First-principles data

compound & symmetry & functional & E$_{form}$ [eV per atom] & experimental value \\
\hline
Ta$_2$TeSe$_2$ & P2$_1$/m & DFT-r2SCAN & -0.7 & - \\
rubidium sodium aluminum chloride (Rb2NaAlCl6) & Fm-3m & r2SCAN+rVV10 & -2.2 & - \\
LaAgAuAl$_2$ & I$\bar{4}$m2 & DFT-r2SCAN & -0.6 & - \\
CdZnSn$_2$Sb$_4$ & I$\bar{4}$ & r2SCAN+rVV10 & -0.1 & - \\
BaSrBr$_4$ & R$\bar{3}$m & r2SCAN+rVV10 & -2.5 & - \\
CuCrZrS$_4$ & P2/m & DFT-r2SCAN & -1.2 & - \\
RuO4 & P-43n & r2SCAN+rVV10 & -0.7 & RuO4 (phase not stated): formation enthalpy -239.3 kJ/mol \\
Gd2HgC2 & C2/c & DFT-r2SCAN & -0.4 & - \\
La$_4$Cd$_2$TlIn & R$\bar{3}$m & DFT-r2SCAN & -0.5 & - \\
Y$_8$Sb$_3$Te$_4$ & C2/m & r2SCAN+rVV10 & -1.4 & - \\
Rh$_2$NbAl & P4/mmm & DFT-r2SCAN & -0.8 & - \\
VNi6Zn3 & P21/m & DFT-r2SCAN & -0.2 & - \\
V12PdGa3 & Pmmm & DFT-r2SCAN & -0.2 & - \\
Mg$_3$NiPd$_2$ & P4/mmm & DFT-r2SCAN & -0.5 & - \\
La$_6$PdCu & I4/mmm & DFT-r2SCAN & -0.2 & - \\
C15H14N4O & P-1 & r2SCAN+rVV10 & 0.0 & - \\
La2YMgN & P4/mmm & r2SCAN+rVV10 & -0.8 & - \\
Gd5O4(TeO3)2I3 & C2/m & DFT-r2SCAN & -2.7 & - \\
CsTl2Mn3Cl9 & R-3m & r2SCAN+U+rVV10 & -1.6 & - \\
Ta4Pt3S16 & C2/m & r2SCAN+rVV10 & -0.8 & - \\
francium zinc titanium sulfide (Fr2ZnTiS4) & Fddd & r2SCAN+rVV10 & -1.5 & - \\
CaPd$_3$As & Imma & DFT-r2SCAN & -0.7 & - \\
MgZrRh & Pnma & DFT-r2SCAN & -0.6 & - \\
Nb$_3$MoS$_6$ & P6$_3$22 & DFT-r2SCAN & -1.2 & - \\
KSrFeAmO$_6$ & F$\bar{4}$3m & r2SCAN+U & -2.3 & - \\
RhPdGe & F$\bar{4}$3m & DFT-r2SCAN & -0.5 & - \\
K$_6$ZnP$_5$ & Pmmn & r2SCAN+rVV10 & -0.5 & - \\
Sc$_3$Ni$_8$Ga$_4$ & Fm$\bar{3}$m & DFT-r2SCAN & -0.5 & - \\
Ti$_{12}$PtIn$_3$ & P4/mmm & DFT-r2SCAN & -0.3 & - \\
Ni$_2$HfSi & P6$_3$/mmc & DFT-r2SCAN & -0.8 & - \\
Li$_4$Mn$_3$Cr(PO$_4$)$_4$ & Pm & r2SCAN+U & -2.5 & - \\
Al$_2$GeBr$_8$ & C2/m & r2SCAN+rVV10 & -1.1 & - \\